| compound | symmetry | experiment | theory | remark | ΔHf [eV/atom] |
|---|---|---|---|---|---|
| monoclinic Ca₃Ga₂Sb₄ | No. 15 | - | HSE | - | -0.73 |
| orthorhombic NbHfB₂ | No. 38 | - | HSE | - | -0.86 |
| tetragonal copper indium diselenide | No. 115 | CuInSe2 (I-42d): formation enthalpy -200 kJ/mol | r²SCAN | - | -0.56 |
| tetragonal HfAgCu | No. 107 | - | BEEF-vdW | - | 0.00 |
| cubic zirconium monosilicide | No. 225 | ZrSi (phase not stated): formation enthalpy -155 kJ/mol, or -0.802 eV/atom (298 K) | LAK | doubtful: it includes the strain energy of another functional's geometry | -0.66 |
| rhombohedral CsRhSe₂ | No. 166 | - | revTPSS | - | -0.67 |
| cubic Cu₆Al₂B | No. 225 | - | r²SCAN | - | 0.04 |
| trigonal Sr₃Ag₂Zn₂P₄ | No. 164 | - | PET-OMat-S (machine-learned potential) | - | -0.72 |